LaRh₂Zn (space group Cmcm) by DFT (r2SCAN) => formation enthalpy -0.50 eV atom⁻¹
KTaS₃ (space group Cmc2₁) by DFT (r2SCAN) => formation enthalpy -1.30 eV atom⁻¹
TmRhTe (space group F-43m) by DFT (PBE) => formation enthalpy -1.09 eV atom⁻¹
NaAgFe₂O₄ (space group P3̄m1) by r2SCAN+U => formation enthalpy -1.48 eV atom⁻¹